1. Cu24Fe2O15 in C2: r2SCAN+U highest magnetic moment on any atom 3.64 μB, saturation magnetization 0.00 T, min(E_non-FM) − E_FM -223 meV per magnetic atom